First-principles data

Calculations on the reaction SiH3Cl(g) → SiH3* + Cl* (dissociative adsorption; the two halves go to facing atoms of two dimer rows) at whichever two nearby dimer atoms give the lowest path (bare Ge and bare Ge) on clean Ge(001) 2×1 (periodic surface cell, 2.56 nm²) with r²SCAN+rVV10 yield a zero-point energy correction to the adsorption energy before reaction of 0.02 eV and a zero-point energy correction to the reaction energy from the separated reactants to the product of 0.01 eV.